O vacancy near the interface of an amorphous HfO<sub>2</sub> layer on a WSe<sub>2</sub> monolayer, distance to interface 2 = 3.5 Å, in a-HfO<sub>2</sub>, Hf coordination number 4; HISS (remark: one site in one model; one charge is only metastable; a lower structure may be missing; the same calculation in HSE06 missed its lab check); trap level E<sub>t</sub>(+2/0) measured from E<sub>V</sub> of the WSe<sub>2</sub> monolayer: 2.19 eV